| formula | case | theory | remark | result |
|---|---|---|---|---|
| Ir(MeCp)(chd) adsorbed on Ir(211) | chd: 1,3-cyclohexadiene | rev-vdW-DF2 | some starts fell apart, so it may be short-lived | change in zero-point vibrational energy (ZPVE) upon adsorption -0.11 eV; adsorbate net charge from Bader charge analysis -0.28 e; ΔΦ (after minus before adsorption) at one adsorbate per 1.82 nm² -0.99 eV; maximum harmonic vibrational wavenumber of the adsorbate 3072 cm⁻¹ |
| SiCl3CH3 adsorbed at the Si-terminated (011) face of MnP-structured RhSi, with axes b < a < c | - | rev-vdW-DF2 | - | change in zero-point vibrational energy (ZPVE) upon adsorption 0.01 eV; adsorbate net charge from Bader charge analysis -0.03 e; ΔΦ (after minus before adsorption) at one adsorbate per 1.58 nm² -0.10 eV; maximum harmonic vibrational wavenumber of the adsorbate 3034 cm⁻¹ |
| HiPr-amd adsorbed on Al/Co-terminated CoAl(110) | HiPr-amd: N,N'-diisopropylacetamidine | rev-vdW-DF2 | the program warned about an electronic state | change in zero-point vibrational energy (ZPVE) upon adsorption 0.03 eV; adsorbate net charge from Bader charge analysis -0.65 e; ΔΦ (after minus before adsorption) at one adsorbate per 1.6 nm² -1.12 eV; maximum harmonic vibrational wavenumber of the adsorbate 3255 cm⁻¹ |
| adsorbed IrF3 on Al/Ir-terminated IrAl(110) | - | rev-vdW-DF2 | - | change in zero-point vibrational energy (ZPVE) upon adsorption 0.05 eV; adsorbate net charge from Bader charge analysis -1.23 e; ΔΦ (after minus before adsorption) at one adsorbate per 1.02 nm² 0.82 eV; maximum harmonic vibrational wavenumber of the adsorbate 597 cm⁻¹ |
| adsorbed CoCl2 on Co/Si-terminated CoSi2(110) | - | rev-vdW-DF2 | - | change in zero-point vibrational energy (ZPVE) upon adsorption 0.05 eV; adsorbate net charge from Bader charge analysis -0.83 e; ΔΦ (after minus before adsorption) at one adsorbate per 1.21 nm² 0.28 eV; maximum harmonic vibrational wavenumber of the adsorbate 390 cm⁻¹ |
| CH3OH adsorbate on Ru/Si-terminated RuSi(110) in the CsCl structure | - | rev-vdW-DF2 | - | change in zero-point vibrational energy (ZPVE) upon adsorption 0.05 eV; adsorbate net charge from Bader charge analysis 0.03 e; ΔΦ (after minus before adsorption) at one adsorbate per 0.97 nm² -0.79 eV; maximum harmonic vibrational wavenumber of the adsorbate 3545 cm⁻¹ |
| MoO2I2 adsorbed on Mo(111) | - | rev-vdW-DF2 | a bond is so stretched that an adsorbate may be little more than its pieces; some starts fell apart, so it may be short-lived | change in zero-point vibrational energy (ZPVE) upon adsorption 0.01 eV; adsorbate net charge from Bader charge analysis -2.13 e; ΔΦ (after minus before adsorption) at one adsorbate per 1.2 nm² 0.24 eV; maximum harmonic vibrational wavenumber of the adsorbate 538 cm⁻¹ |
| adsorbed CH3N(CH3)CH2C(CH3)O on Al/Ni-terminated NiAl(110) | - | rev-vdW-DF2 | - | change in zero-point vibrational energy (ZPVE) upon adsorption 0.05 eV; adsorbate net charge from Bader charge analysis -1.29 e; ΔΦ (after minus before adsorption) at one adsorbate per 0.94 nm² -1.26 eV; maximum harmonic vibrational wavenumber of the adsorbate 3039 cm⁻¹ |
| c-CH(SiI3)CHCHCHCH adsorbed on the Si-terminated h-MoSi2(10-11) surface | - | rev-vdW-DF2 | - | change in zero-point vibrational energy (ZPVE) upon adsorption 0.02 eV; adsorbate net charge from Bader charge analysis -1.14 e; ΔΦ (after minus before adsorption) at one adsorbate per 1.07 nm² -0.40 eV; maximum harmonic vibrational wavenumber of the adsorbate 3105 cm⁻¹ |
| adsorbed SiCl2I2 on Ni/Si-terminated NiSi(111) | - | rev-vdW-DF2 | - | change in zero-point vibrational energy (ZPVE) upon adsorption 0.01 eV; adsorbate net charge from Bader charge analysis 0.03 e; ΔΦ (after minus before adsorption) at one adsorbate per 1.16 nm² -0.33 eV; maximum harmonic vibrational wavenumber of the adsorbate 568 cm⁻¹ |
| adsorbed NbCl4 on Si-terminated NbSi2(10-12) | - | rev-vdW-DF2 | - | change in zero-point vibrational energy (ZPVE) upon adsorption 0.02 eV; adsorbate net charge from Bader charge analysis -1.32 e; ΔΦ (after minus before adsorption) at one adsorbate per 1.53 nm² 0.21 eV; maximum harmonic vibrational wavenumber of the adsorbate 256 cm⁻¹ |
| CH3CH(CH3)OH adsorbed on Al-terminated γ-TiAl(110) | - | rev-vdW-DF2 | - | change in zero-point vibrational energy (ZPVE) upon adsorption 0.03 eV; adsorbate net charge from Bader charge analysis -0.15 e; ΔΦ (after minus before adsorption) at one adsorbate per 1.37 nm² -0.67 eV; maximum harmonic vibrational wavenumber of the adsorbate 3336 cm⁻¹ |
| adsorbed SiHI3 on Si-terminated Mo3Si(110) | - | rev-vdW-DF2 | - | change in zero-point vibrational energy (ZPVE) upon adsorption -0.01 eV; adsorbate net charge from Bader charge analysis -0.59 e; ΔΦ (after minus before adsorption) at one adsorbate per 1.35 nm² 0.07 eV; maximum harmonic vibrational wavenumber of the adsorbate 2076 cm⁻¹ |
| adsorbed CH3Cl on Al-terminated RuAl(100) | - | rev-vdW-DF2 | - | change in zero-point vibrational energy (ZPVE) upon adsorption 0.02 eV; adsorbate net charge from Bader charge analysis -0.11 e; ΔΦ (after minus before adsorption) at one adsorbate per 1.07 nm² -0.51 eV; maximum harmonic vibrational wavenumber of the adsorbate 3081 cm⁻¹ |
| cyclo[C(CH3)(SiI3)CHCHCHCH] adsorbed on Si-terminated PtSi(011) (axes b < a < c) | - | rev-vdW-DF2 | - | change in zero-point vibrational energy (ZPVE) upon adsorption 0.01 eV; adsorbate net charge from Bader charge analysis -1.04 e; ΔΦ (after minus before adsorption) at one adsorbate per 1.58 nm² -0.25 eV; maximum harmonic vibrational wavenumber of the adsorbate 3111 cm⁻¹ |
| SiH3N(CH3)2 on Si-terminated TiSi(210) (b < c < a setting) | - | rev-vdW-DF2 | - | change in zero-point vibrational energy (ZPVE) upon adsorption 0.04 eV; adsorbate net charge from Bader charge analysis -0.52 e; ΔΦ (after minus before adsorption) at one adsorbate per 0.97 nm² -0.42 eV; maximum harmonic vibrational wavenumber of the adsorbate 3025 cm⁻¹ |
| Ru(Me-amd)2(CO)2 adsorbed on Ru(0001) | Me-amd: N,N'-dimethylacetamidinate | rev-vdW-DF2 | - | change in zero-point vibrational energy (ZPVE) upon adsorption -0.01 eV; adsorbate net charge from Bader charge analysis -0.91 e; ΔΦ (after minus before adsorption) at one adsorbate per 1.59 nm² -1.48 eV; maximum harmonic vibrational wavenumber of the adsorbate 3051 cm⁻¹ |
| adsorbed CH3NH2 on Si-terminated TaSi2(10-12) | - | rev-vdW-DF2 | - | change in zero-point vibrational energy (ZPVE) upon adsorption 0.09 eV; adsorbate net charge from Bader charge analysis 0.04 e; ΔΦ (after minus before adsorption) at one adsorbate per 1.53 nm² -0.66 eV; maximum harmonic vibrational wavenumber of the adsorbate 3392 cm⁻¹ |
| CH3CCH* on Si-terminated C54-TiSi2(111) | - | rev-vdW-DF2 | - | change in zero-point vibrational energy (ZPVE) upon adsorption 0.08 eV; adsorbate net charge from Bader charge analysis -1.56 e; ΔΦ (after minus before adsorption) at one adsorbate per 1.36 nm² -0.24 eV; maximum harmonic vibrational wavenumber of the adsorbate 3001 cm⁻¹ |
| SiBr2Cl2 on Si-terminated HfSi(210) (b < c < a setting) | - | rev-vdW-DF2 | - | change in zero-point vibrational energy (ZPVE) upon adsorption 0.01 eV; adsorbate net charge from Bader charge analysis -0.17 e; ΔΦ (after minus before adsorption) at one adsorbate per 1.07 nm² -0.33 eV; maximum harmonic vibrational wavenumber of the adsorbate 573 cm⁻¹ |
| SiF2 adsorbed on Co/Si-terminated CoSi(100) | - | rev-vdW-DF2 | - | change in zero-point vibrational energy (ZPVE) upon adsorption 0.06 eV; adsorbate net charge from Bader charge analysis 0.17 e; ΔΦ (after minus before adsorption) at one adsorbate per 1.17 nm² 0.26 eV; maximum harmonic vibrational wavenumber of the adsorbate 858 cm⁻¹ |
| CH3N(CH3)CHCHN(CH3)CH3* on Co(0001) | - | rev-vdW-DF2 | - | change in zero-point vibrational energy (ZPVE) upon adsorption -0.01 eV; adsorbate net charge from Bader charge analysis -0.31 e; ΔΦ (after minus before adsorption) at one adsorbate per 0.85 nm² -1.96 eV; maximum harmonic vibrational wavenumber of the adsorbate 3025 cm⁻¹ |
| SiCl4 on Si-terminated tetragonal WSi2(112) | - | rev-vdW-DF2 | - | change in zero-point vibrational energy (ZPVE) upon adsorption 0.02 eV; adsorbate net charge from Bader charge analysis -0.04 e; ΔΦ (after minus before adsorption) at one adsorbate per 1.24 nm² -0.09 eV; maximum harmonic vibrational wavenumber of the adsorbate 594 cm⁻¹ |
| adsorbed SiH3N(CH3)2 on Si-terminated Mo5Si3(110) | - | rev-vdW-DF2 | some starts fell apart, so it may be short-lived | change in zero-point vibrational energy (ZPVE) upon adsorption -0.01 eV; adsorbate net charge from Bader charge analysis -0.27 e; ΔΦ (after minus before adsorption) at one adsorbate per 1.01 nm² -0.55 eV; maximum harmonic vibrational wavenumber of the adsorbate 3007 cm⁻¹ |